First-principles data

## AgLa₂Pd₄Si₃ [P4̄m2, #115], Au_Pd defect (site 2 of 3), sublattice concentration 1/16
r²SCAN results
density of states within about 0.4 eV of the Fermi level: 0.517 states/eV per atom

## BaIrNiZn [R3m, #160], Mg_Zn defect, sublattice concentration 1/8
HSE results
substitution energy: 0.55 eV

## Ni₃Rh₂ [Immm, #71]
GGA-PBEsol results
volume: 11.7 Å³/atom

## rock-salt SrO [Fm-3m], Lu substituting for Sr, 1 in 16
r²SCAN results
lattice constant a: 5.132 Å
mean distance from the doped site to its 6 nearest neighbours: 2.336 Å
change in volume per atom: -2.152 %